First-principles data

| Crystal | Space group | Case | Method | Remark | Result |
|---|---|---|---|---|---|
| Pmc21 MgZnO2 doped with 1.3×10^21 cm^-3 Ta on Mg sites (6.25% substitution) | - | ordered alloy, periodic array of neutral dopants, at the undoped r2SCAN lattice, site symmetry 1, no spin-orbit coupling | LAK on r2SCAN geometries | the same calculation in HSE06 missed its lab check; another form is close in energy, and other methods may prefer it | increase in the optical gap ΔEg,opt (undoped host, rigid bands, equal electron density) 1.094 eV; electron effective mass from the plasma frequency (undoped host, rigid bands, same n) 0.505 m₀; bare plasma energy for the same number of electrons in the rigid bands of the undoped host 1.90 eV |
| alpha-quartz SiO2 | #154 | vacancy–C defect pair (V_O–C_Si), N↑ − N↓ equivalent to 0 μB at q = -2 and 1 μB at q = -3, higher-lying local minimum at q = -2 | r2SCAN | it has rearranged away from the named sites; an unsure charge correction; one vibration describes it poorly; from an extrapolated curve; such values missed their lab check | Huang-Rhys parameter for charge state -3, from the relaxed geometry of charge state -2 160 |
| clean Ge(100)-p(2×2) with buckled dimers | - | reaction MgCp2 → Mg(C5H5)* + C5H5* (dissociative adsorption), surface cell area 1.28 nm² | transition-state theory on rev-vdW-DF2//r2SCAN+rVV10 | r2SCAN+rVV10 missed its lab check on barriers | log10 of the rate coefficient in s⁻¹ for the barrier crossing out of an intermediate at 100 °C 5.3; log10 of the rate coefficient in s⁻¹ for the barrier crossing out of an intermediate at 200 °C 7.0; log10 of the rate coefficient in s⁻¹ for the barrier crossing out of an intermediate at 300 °C 8.1; log10 of the rate coefficient in s⁻¹ for the barrier crossing out of an intermediate at 400 °C 8.9 |
| clean Pd(111) | - | C atom (bonded to 3 H and C) of intact adsorbed acetic acid, at a coverage of 0.95/nm² | RPBE ΔSCF on r2SCAN+rVV10 geometries | the hole is probably overscreened in this small cell; a charge-transfer final state, so the main line may lie higher | C 1s core-level binding energy relative to EF (calibrated against one experimental peak) 285.75 eV |
| bilayer of GaSe-type In2SeTe (Se-In-In-Te from the bottom) on GaSe-type In2SeTe (Te-In-In-Se from the bottom) sliding from AbbA BaaB to AbbA CbbC stacking | - | stacking sequence read from the bottom up, capital letters denote anions | rev-vdW-DF2 | not checked against measurements; sensitive to the choice of valence shells | interlayer binding energy (in AbbA CbbC stacking) 16.60 meV/Å²; sliding energy barrier out of the AbbA CbbC stacking 36.38 meV per unit cell; sliding barrier per area (out of AbbA CbbC stacking) 2.401 meV/Å²; sliding energy barrier per cell from AbbA BaaB stacking 17.25 meV per unit cell; peak interlayer shear stress (out of AbbA CbbC stacking) 485 MPa |
| amorphous Ga-Zn oxide (Ga:Zn = 1:2) | - | O atom (neighbours Zn at 1.80 Å (which has 3 O), Ga at 1.89 Å (4 O), Zn at 1.99 Å (5 O), Zn at 2.16 Å (4 O); 3.59 Å from the defect) at an O vacancy (charge +2; the missing O was bonded to 1 Ga and 3 Zn; nearest metals Zn at 2.5 Å, Zn at 2.7 Å, Zn at 2.8 Å, Zn at 2.9 Å and Ga at 3.0 Å) | HSE06 ΔSCF on r2SCAN geometries | not checked against measurements; a learned potential made the glass; includes a lasting rearrangement of the glass; without the cell's charged background, about 0.2 eV higher per unit of positive charge | O 1s XPS binding energy shift vs. the mean over O atoms in the defect-free film -0.01 eV |
| gas-phase protonolysis Al(N(CH3)2)3 + N2H4 → Al(N(CH3)2)2(NH2NH) + HN(CH3)2 | - | - | transition-state theory with Eckart tunneling on ωB97M-V//ωB97X-D3(BJ) | this method missed its lab check on rates; a lower saddle may exist; overstated, as the saddle lies below the reactants | log₁₀ reaction probability per collision (100 °C, high-pressure limit) -2.1; log₁₀ reaction probability per collision (200 °C, high-pressure limit) -2.7; log₁₀ reaction probability per collision (300 °C, high-pressure limit) -3.0; log₁₀ reaction probability per collision (400 °C, high-pressure limit) -3.3 |
| a-In-Zn-O (cation ratio In:Zn = 2:1) | - | O atom (bonded to 1 In and 3 Zn; 3.11 Å from the defect) at an O vacancy holding one H (charge -1; as H on metal; the missing O was bonded to 2 In and 2 Zn; nearest metals Zn at 1.8 Å, In at 1.8 Å, Zn at 2.3 Å, In at 2.3 Å and Zn at 3.3 Å) | HSE06 on r2SCAN geometries | such values missed their lab check; a learned potential made the glass; the structure isn't a minimum in HSE06; it may ionize in a larger cell; metals trap two of the electrons, and in HSE06 such forms are almost never as stable as charge +1 | C_Q(¹⁷O) 1.32 MHz |